DFT results

Compound  Space group  Case  Functional  Average distance from Sc to its 6 nearest neighbors [Å]
ZrScN2  #59  superlattice, 2/2 stacking  GGA-PBEsol  2.248